| crystal | space group | system | functional | remark | result | measured |
|---|---|---|---|---|---|---|
| SbFeO₃ | R3c | - | DFT-HSE06 | not the ground state; doubtful | calculated band gap Eg 2.46 eV | - |
| Cd₇BeS₆Se₂ | P3m1 | biaxially strained by +2% in the (112̄0) plane | DFT-PBEsol | - | atomic volume 24.5 Å3/atom | - |
| LaMgBi₂ intermetallic | I4/mmm | - | DFT-r2SCAN | - | formation enthalpy -0.73 eV per atom | - |
| Ir7Pb | Fm-3m | - | DFT-PBEsol | doubtful | electronic density of states near the Fermi level (within about 0.2 eV) 0.782 states/eV per atom | - |
| Sc4RhLi2Ga | R-3m | - | DFT-r2SCAN | - | calculated band gap Eg 0.00 eV | - |
| Pd2Si | P-62m | -3% biaxial strain in the (11-20) plane, other dimensions held | DFT-HSE06 | - | electronic density of states near the Fermi level (within about 0.2 eV) 0.153 states/eV per atom; E_strain 35.92 meV/atom; average in-plane stress (tensile positive) -14.92 GPa | - |
| TiAgGa intermetallic | P6₃/mmc | biaxially strained by +1% in the (0001) plane | DFT-r2SCAN | - | electronic density of states near the Fermi level (within about 0.2 eV) 0.861 states/eV per atom; average in-plane stress (tensile positive) 2.625 GPa | - |
| PbSe (lead selenide) | I4̄3m | - | HSEsol | - | strong-absorption onset (α = 10 μm⁻¹) 2.927 eV; R at 589 nm 15.71 %; n at 589 nm 2.313; extinction coefficient k at 589 nm 0.000; n at 193 nm 1.076; extinction coefficient k at 193 nm 1.878 | PbSe (Fm-3m): refractive index 4.65 (at 1240 nm) |